{"compound": "Na2Si3O7", "space_group": "#14", "method": "HSE06", "calculated E_gap [eV]": 6.18}